amorphous Ga-Zn-O with Ga:Zn = 1:2, O atom (bonded to 1 Ga and 3 Zn; 3.18 Å from the defect) at an O vacancy holding one H (charge +1; as H on metal; the missing O was bonded to 1 Ga and 3 Zn; nearest metals Ga at 1.8 Å, Zn at 2.0 Å, Zn at 2.3 Å, Zn at 3.1 Å and Ga at 3.4 Å) by LAK on r2SCAN geometries (remark: such values missed their lab check; a learned potential made the glass; includes a lasting rearrangement of the glass) -> ¹⁷O quadrupolar coupling constant C_Q -2.01 MHz
a-In–Ga–Zn–O with cation ratio In:Ga:Zn = 2:3:1, O atom (bonded to 3 In and 1 Zn; 2.96 Å from the defect) at interstitial H (charge +1; as a hydroxyl; nearest metals Ga at 2.4 Å, Ga at 2.6 Å, In at 2.7 Å, Ga at 2.8 Å and Ga at 3.0 Å) by LAK on r2SCAN geometries (remark: such values missed their lab check; a learned potential made the glass; the sign means little, as η is near 1) -> ¹⁷O quadrupolar coupling constant C_Q -2.27 MHz
a-In–Ga–Zn–O with cation ratio In:Ga:Zn = 2:1:3, O atom (bonded to 1 In, 1 Ga and 2 Zn; 3.08 Å from the defect) at an O vacancy holding one H (charge -1; as H on metal; the missing O was bonded to 2 In and 1 Ga; nearest metals Ga at 2.0 Å, In at 2.4 Å, In at 2.4 Å, Zn at 3.1 Å and Ga at 3.1 Å) by HSE06 on r2SCAN geometries (remark: such values missed their lab check; a learned potential made the glass; it may ionize in a larger cell; metals trap two of the electrons, and in HSE06 such forms are almost never as stable as charge +1; includes a lasting rearrangement of the glass) -> ¹⁷O quadrupolar coupling constant C_Q 1.77 MHz
amorphous In-Ga oxide (In:Ga = 1:2), O atom (bonded to 1 In and 2 Ga; 3.40 Å from the defect) at an O vacancy holding one H (charge -1; as H on metal; the missing O was bonded to 2 In and 1 Ga; nearest metals In at 1.9 Å, In at 1.9 Å, Ga at 1.9 Å, In at 3.3 Å and Ga at 3.5 Å) by HSE06 on r2SCAN geometries (remark: such values missed their lab check; a learned potential made the glass; metals trap two of the electrons, and in HSE06 such forms are almost never as stable as charge +1) -> ¹⁷O quadrupolar coupling constant C_Q 5.99 MHz
amorphous In-Zn-O with In:Zn = 5:1, O atom (bonded to 3 In and 1 Zn; 2.76 Å from the defect) at interstitial H (charge -1; as a hydroxyl; nearest metals In at 2.6 Å, In at 2.8 Å, In at 2.8 Å, In at 2.8 Å and In at 2.8 Å) by DFT (r2SCAN) (remark: such values missed their lab check; a learned potential made the glass; it may ionize in a larger cell; metals trap two of the electrons, and in HSE06 such forms are almost never as stable as charge +1; includes a lasting rearrangement of the glass) -> ¹⁷O quadrupolar coupling constant C_Q -2.27 MHz, electric field gradient asymmetry parameter 0.77
amorphous In-Ga-Zn oxide (In:Ga:Zn = 3:2:1), O atom (bonded to 2 In and 1 Ga; 3.09 Å from the defect) at an O vacancy holding one H (charge +1; as H on metal; the missing O was bonded to 2 In and 1 Ga; nearest metals In at 1.9 Å, In at 2.1 Å, Ga at 2.7 Å, Ga at 3.1 Å and Ga at 3.4 Å) by LAK on r2SCAN geometries (remark: such values missed their lab check; a learned potential made the glass) -> ¹⁷O quadrupolar coupling constant C_Q 4.49 MHz
a-In–Ga–Zn–O with cation ratio In:Ga:Zn = 1:4:1, O atom (bonded to 1 In, 2 Ga and 1 Zn; 3.32 Å from the defect) at an O vacancy holding one H (charge -1; as H on metal; the missing O was bonded to 1 In and 2 Ga; nearest metals In at 1.7 Å, Ga at 1.9 Å, Ga at 1.9 Å, Ga at 3.2 Å and Ga at 3.6 Å) by HSE06 on r2SCAN geometries (remark: such values missed their lab check; a learned potential made the glass; metals trap two of the electrons, and in HSE06 such forms are almost never as stable as charge +1) -> ¹⁷O quadrupolar coupling constant C_Q -3.31 MHz
amorphous In-Ga oxide (In:Ga = 1:5), O atom (bonded to 2 Ga; 1.42 Å from the defect) at interstitial H (charge +1; as a hydroxyl; nearest metals Ga at 2.3 Å, Ga at 2.5 Å, In at 2.5 Å, Ga at 2.6 Å and Ga at 3.0 Å) by LAK on r2SCAN geometries (remark: such values missed their lab check; a learned potential made the glass) -> ¹⁷O quadrupolar coupling constant C_Q -4.66 MHz